DFT results

chlorinated monoclinic HfO2(-111), with 2.3 terminal Cl and 6.9 bridging Cl per nm², aniline adsorbed, 1.31 nm² cell
functional: ωB97M-V//r2SCAN+rVV10
remark: not checked against measurements; includes the strain of a crowded layer
non-dissociative adsorption energy (negative if bound): -0.73 eV

bare W(110) slab, tris(tert-butoxy)(hydroxy)silane adsorbed on a full inhibitor layer of aniline (bound by aniline → C6H6N* + ½ H2; 2.7 per nm²), 1.48 nm² cell
functional: r2SCAN+rVV10
remark: not checked against measurements
non-dissociative adsorption energy (negative if bound): -1.13 eV

Ru(0001)-(2×2)-O (0.25 ML, hcp sites), tetrakis(dimethylamido)hafnium adsorbed on a full inhibitor layer of aniline (bound by aniline → C6H6N* + ½ H2; 4.0 per nm²), less one molecule per cell,, 1.76 nm² cell
functional: rev-vdW-DF2//r2SCAN+rVV10
remark: not checked against measurements
non-dissociative adsorption energy (negative if bound): -0.91 eV

bare Cu(111), (tert-butylimido)tris(dimethylamido)tantalum adsorbed on a full inhibitor layer of butanethiol (bound by BuSH → C4H9S* + ½ H2; 6.1 per nm²), 1.48 nm² cell
functional: rev-vdW-DF2//r2SCAN+rVV10
remark: not checked against measurements
non-dissociative adsorption energy (negative if bound): -0.52 eV

clean TiN(100), Mo(CO)6 adsorbed on a full inhibitor layer of isopropanol (bound by iPrOH → C3H7O* + ½ H2; 5.0 per nm²), less one molecule per cell,, 1.78 nm² cell
functional: rev-vdW-DF2//r2SCAN+rVV10
remark: not checked against measurements
non-dissociative adsorption energy (negative if bound): -0.04 eV

SiO2(101) (α-cristobalite, 4.9 single SiOH/nm²), MoCl5 adsorbed on a full inhibitor layer of (dimethylamino)trimethylsilane (bound by SiMe3(NMe2) + H* → SiC3H9* + C2H7N; 2.5 per nm²), 1.63 nm² cell
functional: rev-vdW-DF2//r2SCAN+rVV10
remark: not checked against measurements
non-dissociative adsorption energy (negative if bound): -0.42 eV

bare Co(0001), MoO2Cl2 adsorbed on a full inhibitor layer of butanal (bound by butanal → C4H7O* + ½ H2; 6.1 per nm²), less one molecule per cell,, 1.47 nm² cell
functional: optB88-vdW//r2SCAN+rVV10
remark: not checked against measurements; it binds more strongly between the inhibitors; the reference layer relaxed to a lower form
non-dissociative adsorption energy (negative if bound): -0.52 eV

amorphous Al2O3 film surface with an areal OH density of 7.2/nm², MoO2Cl2 adsorbed on a full inhibitor layer of (dimethylamino)dimethyl(3,3,3-trifluoropropyl)silane (bound by SiMe2(C2H4CF3)(NMe2) + H* → SiC5H10F3* + C2H7N; 1.8 per nm²), less one molecule per cell,, 1.11 nm² cell
functional: optB88-vdW//r2SCAN+rVV10
remark: not checked against measurements; one patch of a glass that a learned potential made; the slab has a lower form
non-dissociative adsorption energy (negative if bound): -1.53 eV